- HfZrTa2Se8 (C2/m): DFT-r2SCAN (remark: doubtful: it includes the strain energy of another functional's geometry) energy of mixing from HfTaSe4 and ZrTaSe4 in the P-3m1 structure 0.166 meV/atom